BaGaSbF (P4/nmm), neutral F vacancy, 32-atom cell, from the pure elements by PBEsol → formation energy 5.7 eV
HfTiV2Se8, neutral Se vacancy (Vac_Se) (next to 2 Hf and 1 V) in a sheet, 36-atom simulation cell, with respect to the elemental phases by PBEsol (remark: doubtful) → formation energy 1.9 eV
monoclinic MgCoZn12 (C2/m, monoclinic), neutral antisite Co on the Zn sublattice (Co_Zn) (site 2 of 4), 28-atom simulation cell, with respect to the elemental phases by PBEsol → formation energy -0.2 eV
hexagonal MgRh6Si4 (P-6m2, hexagonal), neutral Rh vacancy (V_Rh) (4-fold site), 33-atom simulation cell, with respect to the elemental phases by r2SCAN+D3(BJ) → formation energy 2.0 eV
orthorhombic K2CuBr3 (Pnma, orthorhombic), neutral K vacancy (V_K) (7-fold site), 48-atom simulation cell, with respect to the elemental phases by r2SCAN+D3(BJ) (remark: doubtful: it includes the strain energy of another functional's geometry) → formation energy 3.7 eV
monoclinic Hf4TaNb3N8 (Pm, monoclinic), neutral antisite Ta on the Nb sublattice (Ta_Nb) (site 1 of 3), 32-atom simulation cell, with respect to the elemental phases by HSE06 (remark: doubtful: it includes the strain energy of another functional's geometry) → formation energy 0.1 eV
tetragonal BaNbAs (P4/nmm, tetragonal), neutral Ba self-interstitial (Ba_i), 48-atom simulation cell, with respect to the elemental phases by BEEF-vdW (remark: doubtful: it includes the strain energy of another functional's geometry) → formation energy 2.3 eV
SnGeSe2 (Cm), neutral Ge-on-Se antisite (site 1 of 8), 48-atom cell, from the pure elements by LDA (remark: doubtful: it includes the strain energy of another functional's geometry) → formation energy 1.7 eV
trigonal Cs3As2Cl9 (P-3m1, trigonal), neutral Cs vacancy (V_Cs) (site 2 of 2), 28-atom simulation cell, with respect to the elemental phases by WC (remark: doubtful: it includes the strain energy of another functional's geometry) → formation energy 4.7 eV
monoclinic ordered HfS0.25Se1.75 (Pm, monoclinic), neutral Hf self-interstitial (Hf_i), 24-atom simulation cell, with respect to the elemental phases by optB88-vdW (remark: doubtful: it includes the strain energy of another functional's geometry) → formation energy -0.8 eV
orthorhombic NbW6Mo5 (Immm, orthorhombic), neutral Mo vacancy (V_Mo) (site 1 of 3), 24-atom simulation cell, with respect to the elemental phases by HSE06 (remark: doubtful: it includes the strain energy of another functional's geometry) → formation energy 4.7 eV
orthorhombic Fe2Pd7 (Fmmm, orthorhombic), neutral Pd vacancy (V_Pd) (next to 4 Fe and 8 Pd), 27-atom supercell, Fe-rich conditions by PBEsol → formation energy 1.5 eV
trigonal InSb4Te7 (P-3m1, trigonal), neutral Te vacancy (V_Te) (site 4 of 4), 36-atom simulation cell, with respect to the elemental phases by LDA (remark: doubtful: it includes the strain energy of another functional's geometry) → formation energy 1.7 eV
trigonal Sr2Au6Ge3 (P31m, trigonal), neutral Au vacancy (V_Au) (3-fold site), 33-atom simulation cell, with respect to the elemental phases by r²SCAN (remark: doubtful: a label or description may not fit the structure that was computed) → formation energy 1.2 eV
orthorhombic Zn3S2Te (Imm2, orthorhombic), neutral Zn vacancy (V_Zn) (next to 3 S and 1 Te), 30-atom simulation cell, with respect to the elemental phases by vdW-DF2 (remark: doubtful: it includes the strain energy of another functional's geometry) → formation energy 2.2 eV
InSbSSe2, neutral In vacancy (V_In) in a sheet, 35-atom simulation cell, with respect to the elemental phases by SevenNet-l3i5 (machine-learned potential) (remark: doubtful: the cells may differ in a second way, such as a distortion that only some of them made, so their differences needn't come from the stated change) → formation energy 2.0 eV
tetragonal YBiO2I2 (P4mm, tetragonal), neutral Bi self-interstitial (Bi_i), 24-atom simulation cell, with respect to the elemental phases by rVV10 → formation energy 4.3 eV
tetragonal Y2Pt3AgGe4 (P-4m2, tetragonal), neutral antisite Y on the Pt sublattice (Y_Pt) (5-fold site), 30-atom simulation cell, with respect to the elemental phases by SevenNet-l3i5 (machine-learned potential) → formation energy 1.9 eV
tetragonal LaPt2ZnSi (P4/nmm, tetragonal), neutral C interstitial (C_i), 30-atom simulation cell, with respect to the elemental phases by PET-OMAD-S (machine-learned potential) → formation energy 1.9 eV
Hf3Nb4C2N5 (Cm), neutral Hf vacancy (site 2 of 3), 42-atom cell, from the pure elements by OFR2 (remark: doubtful: it includes the strain energy of another functional's geometry) → formation energy 3.3 eV
Pb2Cd2SnSe5 (C2/m), neutral Cd vacancy, 30-atom cell, from the pure elements by r²SCAN → formation energy 1.2 eV
tetragonal PdAu6Cu (P4/mmm, tetragonal), neutral Au vacancy (V_Au) (next to 8 Au and 4 Cu), 32-atom simulation cell, with respect to the elemental phases by r2SCAN+rVV10 → formation energy 0.7 eV
monoclinic Pt2Ag3 (P2/m, monoclinic), neutral C interstitial (C_i), 40-atom supercell, Ag-rich conditions by SOGGA (remark: doubtful: it includes the strain energy of another functional's geometry) → formation energy 1.0 eV
monoclinic Ga2Al5PAs6 (Cm, monoclinic), neutral antisite P on the Ga sublattice (P_Ga) (next to 3 As and 1 P), 28-atom simulation cell, with respect to the elemental phases by r²SCAN → formation energy 2.8 eV
IrCo3Si2 (Pmc21), neutral Si-on-Co antisite (next to 4 Co, 4 Ir and 5 Si), 24-atom cell, from the pure elements by PBEsol → formation energy 0.4 eV
Cd6S5Se (C222), neutral Cd vacancy (next to 4 S), 24-atom cell, from the pure elements by r²SCAN → formation energy 4.5 eV
trigonal Hf2Ti3Nb3C4 (P3m1, trigonal), neutral Ti vacancy (V_Ti) (site 1 of 3), 48-atom simulation cell, with respect to the elemental phases by HSE06 (remark: doubtful: it includes the strain energy of another functional's geometry) → formation energy 4.7 eV
tetragonal ordered Mg0.5Zn0.5Pd (I4/mmm, tetragonal), neutral Mg vacancy (V_Mg), 32-atom simulation cell, with respect to the elemental phases by r2SCAN+SOC (remark: doubtful: it includes the strain energy of another functional's geometry) → formation energy 2.1 eV
hexagonal TaMo2CN2 (P-6m2, hexagonal), neutral N vacancy (V_N), 24-atom simulation cell, with respect to the elemental phases by r²SCAN → formation energy 3.7 eV
tetragonal ordered Ta0.8Nb0.2 (I4/m, tetragonal), neutral antisite Ta on the Nb sublattice (Ta_Nb), 25-atom supercell, Nb-rich conditions by PET-MAD-S 1.6 (machine-learned potential) → formation energy 0.0 eV
tetragonal Ca2Rh (I4/mcm, tetragonal), neutral Rh vacancy (V_Rh), 24-atom supercell, Ca-rich conditions by HSE06 (remark: doubtful: it includes the strain energy of another functional's geometry) → formation energy 0.2 eV
monoclinic Pt3Cu (C2/m, monoclinic), neutral Pt vacancy (V_Pt) (next to 12 Pt), 36-atom supercell, Pt-rich conditions by r²SCAN → formation energy 0.8 eV